Calculated properties

With r²SCAN+rVV10, we obtain for ZrO2 (Pca2₁) (coherent with the (001) plane of the polar phase at -1% biaxial strain, in its own most stable orientation) a mean Zr charge state from Bader partitioning, positive for electron loss of 2.69 e and a mean O charge state from Bader partitioning, positive for electron loss of -1.34 e.